Computed values

Hf2S3Se (No. 8) / PBE+D3(BJ) / ⟨dNN⟩ (Hf site, 6-fold coordination) 2.594 Å
HfSi3O8 (No. 10) / r²SCAN / ⟨dNN⟩ (Hf site, 6-fold coordination) 2.030 Å
Pb2HfTiO6 (P4/mmm) / GGA-PBE (remark: doubtful) / ⟨dNN⟩ (Hf site, 6-fold coordination) 2.075 Å
Nb2HfN3 (No. 12) / GGA-PBEsol / ⟨dNN⟩ (Hf site, 6-fold coordination) 2.198 Å
HfMoS4 (Cm) / r²SCAN+D3(BJ) / ⟨dNN⟩ (Hf site, 6-fold coordination) 2.521 Å
TaHfSe4 (No. 10) / PBE+D3(BJ) / ⟨dNN⟩ (Hf site, 6-fold coordination) 2.653 Å
Hf2S2SeTe (Pm) / PBE+D3(BJ) / ⟨dNN⟩ (Hf site, 6-fold coordination) 2.673 Å
HfMoN2 (No. 164) / r²SCAN (remark: doubtful) / ⟨dNN⟩ (Hf site, 6-fold coordination) 2.240 Å
CoHfF6 (Fm-3m) / r²SCAN (remark: doubtful) / ⟨dNN⟩ (Hf site, 6-fold coordination) 1.999 Å
Hf4SSe5Te2 (No. 6) / PBE+D3(BJ) / ⟨dNN⟩ (Hf site, 6-fold coordination) 2.720 Å
Hf3NbO8 (No. 10) / GGA-PBE / ⟨dNN⟩ (Hf site, 6-fold coordination) 2.100 Å
Nb2WHfO8 (C2/m) / GGA-PBE / ⟨dNN⟩ (Hf site, 6-fold coordination) 2.113 Å
HfSn2PtSe8 (No. 12) / r²SCAN / ⟨dNN⟩ (Hf site, 6-fold coordination) 2.686 Å
HfSnS2Se2 (No. 6) / PBE+D3(BJ) / ⟨dNN⟩ (Hf site, 6-fold coordination) 2.621 Å
ZrHf3O8 (No. 10) / GGA-PBEsol / ⟨dNN⟩ (Hf site, 6-fold coordination) 2.078 Å
ZrHf5C6 (No. 12) / r²SCAN / ⟨dNN⟩ (Hf site, 6-fold coordination) 2.322 Å